Task: estimate the r²SCAN + a Boltzmann size-effect model result for L12 TaRh3 ((110) top surface, current in that plane and perpendicular to [001], single crystal with fully diffuse surfaces) (remark: not checked against measurements; its bulk resistivity comes from a calculation that missed its lab check).
Answer: thin-film resistivity at 295 K (5 nm thick) 17.1 μΩ cm, thin-film resistivity at 295 K (10 nm thick) 13.2 μΩ cm and thin-film resistivity at 295 K (20 nm thick) 10.9 μΩ cm